{"compound": "an adlayer of Cp on Al-terminated Al3Ti(110)", "system": "1.4 nm² cell", "method": "optB88-vdW//rev-vdW-DF2", "remark": "not checked against measurements; the surface itself rearranges; a forced packing, past saturation", "average formation energy per adsorbed species at 6.4 per square nanometre, relative to CH4 and H2 in the gas phase [eV]": 6.49}
{"compound": "gas-phase proton-transfer reaction In(CH3)3 + N2H4 → In(NH2NH)(CH3)2 + CH4", "method": "PW6B95-D3(BJ)//ωB97X-D3(BJ)", "remark": "the same calculation in ωB97M-V missed its lab check on activation energies", "Δ‡H at 298 K (singlet PES, referenced to separated reactants) [kJ/mol]": 70.5}
{"compound": "adlayer of Me-amd on Sc/Si-terminated ScSi(010) (axes c < a < b)", "system": "1.6 nm² cell, Me-amd: N,N'-dimethylacetamidinate", "method": "optB88-vdW//rev-vdW-DF2", "remark": "not checked against measurements; a forced packing, past saturation", "adlayer formation energy per adsorbate at 4.4 nm⁻², from CH4(g), NH3(g) and H2(g) [eV]": 2.64}
{"compound": "WC-type TaN", "system": "Si_N defect", "method": "GGA-PBEsol", "remark": "not checked against measurements", "ΔEf at a hydrostatic volume change ΔV/V0 = -1.5% [meV]": 401, "ΔEf at a hydrostatic volume change ΔV/V0 = +1.5% [meV]": -393, "ΔEf at -2% biaxial strain in the (001) plane [meV]": 815, "ΔEf at +2% biaxial strain in the (001) plane [meV]": -829, "change in defect formation energy at -1% strain under uniaxial stress along [100] [meV]": 144, "change in defect formation energy at +1% strain under uniaxial stress along [100] [meV]": -146}
{"compound": "amorphous mixed oxide of indium, gallium and zinc in the atomic proportions 1:2:1", "system": "O atom (bonded to 3 Ga; 2.84 Å from the defect) at an O vacancy (charge 0; the missing O was bonded to 2 Ga and 1 Zn; nearest metals Zn at 1.6 Å, Ga at 1.6 Å, Ga at 1.6 Å, Ga at 3.1 Å and Ga at 3.3 Å)", "method": "LAK on r2SCAN geometries", "remark": "such values missed their lab check; a learned potential made the glass", "nuclear quadrupole coupling constant C_Q of ¹⁷O [MHz]": -3.56}
{"compound": "dissociation of surface-bound cyclo[CH(CH2CH3)CH2CH2CH2CH2] into cyclo[C(CH2CH3)CH2CH2CH2CH2]* and H* on NiSi2(111) terminated by Si", "method": "RPBE//rev-vdW-DF2", "transition-state energy relative to the gas-phase reactant [eV]": 2.20}
{"compound": "isolated neutral Cl–Ga atom pair", "system": "lowest-lying state found, measured from the free-atom dissociation limit", "method": "scalar-relativistic PBE0", "remark": "not checked against measurements", "interatomic potential energy U(r) at r = 0.2 Å [eV]": 9902.6, "interatomic potential energy U(r) at r = 0.25 Å [eV]": 6134.8, "interatomic potential energy U(r) at r = 0.3 Å [eV]": 3952.4, "interatomic potential energy U(r) at r = 0.35 Å [eV]": 2666.9, "interatomic potential energy U(r) at r = 0.4 Å [eV]": 1881.4, "interatomic potential energy U(r) at r = 0.45 Å [eV]": 1377.5}
{"compound": "gas-phase dissociative electron attachment e⁻ + Rh(hfac)(C2H4)2 → Rh(C2H4)2⁻ + hfac", "system": "hfac: hexafluoroacetylacetonato", "method": "PBE0-D3(BJ)//ωB97X-D3(BJ)", "remark": "not checked against measurements", "minimum energy thermochemically required for the reaction at 0 K [eV]": 3.02}
{"compound": "Mo3Al8", "space_group": "C2/m, No. 12", "system": "antisite mixing between the sublattices, S_LRO = 0.01, versus 1 for the ordered crystal and 0 for random site occupancy", "method": "r2SCAN on PBEsol geometries", "remark": "a cell changed shape, which a film might not allow", "density of states at the Fermi level [states/(eV atom)]": 0.49, "per-atom energy increase over the pristine crystal [eV/atom]": 0.275}
{"compound": "a single Rh adatom at an A step (with a square microfacet), with Zn in every second site of its edge, of Rh(111)", "method": "transition-state theory on PBEsol", "remark": "the same calculation in r2SCAN+rVV10 missed its lab check on barriers; the added element's arrangement is assumed", "ledge-diffusion hop rate per path along the step bottom at 25 °C [s⁻¹]": 0.0063, "ledge-diffusion hop rate per path along the step bottom at 100 °C [s⁻¹]": 6.2, "ledge-diffusion hop rate per path along the step bottom at 250 °C [s⁻¹]": 16000, "ledge-diffusion hop rate per path along the step bottom at 400 °C [s⁻¹]": 1.3e+06}
{"compound": "the gas-phase reaction Mg(acac)2(OH2) → Mg(acac)2 + H2O", "system": "acac: acetylacetonato", "method": "PBE0-D3(BJ)", "Mg-O bond length to the leaving ligand in the reactant [Å]": 2.122, "sum of Wiberg-Mayer bond orders to the leaving ligand": 0.11, "relaxed force constant of the bond that breaks [N/m]": 54, "QTAIM charge of the leaving ligand in the reactant [e]": 0.01, "electronic dissociation energy to unrelaxed fragments [kJ/mol]": 78}
{"compound": "subsurface interstitial B under the Al-terminated Al3Ta(110) surface", "system": "1.4 B atoms/nm², most stable site up to 2.15 Å deep", "method": "r2SCAN+rVV10 on rescaled rev-vdW-DF2 geometries", "remark": "the same calculation in rev-vdW-DF2 missed its lab check on pure metals", "absorption energy of B relative to BH3(g) − 3/2 H2(g) (negative = exothermic) [eV]": -0.07, "relative energy vs. surface B [eV]": -0.79}